Calculated properties

| crystal | symmetry | system | method | remark | result | measured |
|---|---|---|---|---|---|---|
| MgPb2S2Se | Immm | - | PET-OMat-S (machine-learned potential) | - | V/N 24.9 A^3/atom | - |
| ScNi2Al | P4/mmm | - | r2SCAN+rVV10 | doubtful: it includes the strain energy of another functional's geometry | formation energy from the elements -0.55 eV per atom | - |
| Ni2CrS4 | I-42m | - | rVV10 | - | V/N 18.8 A^3/atom | - |
| β-Ga2O3 | C2/m | -1.5% biaxial strain in the (010) plane | r2SCAN | - | Tr(κL)/3 at 300 K 18.90 W m-1 K-1; isotropic average of the lattice thermal conductivity tensor at 300 K in the absence of isotopic disorder 19.11 W m-1 K-1 | unstrained Ga2O3 (β, C2/m): thermal conductivity 0.2 W/(cm K) |
| tetragonal NTaTi | P4/nmm | - | mBEEF | - | V/N 12.4 A^3/atom | - |
| tetragonal Nb2Ru | I4/mcm | - | LDA | - | lowest q = 0 optical phonon frequency ν_opt (minus sign if imaginary) 83.42 cm-1 | - |
| orthorhombic Au2Rb2SSe | Amm2 | - | PET-OMat-S (machine-learned potential) | - | maximum zone-centre vibrational frequency of the computational cell 331.7 cm-1 | - |
| tetragonal Cd4S5Sn | I4/mmm | at 2 GPa | MS0 | - | V/N 20.7 A^3/atom | - |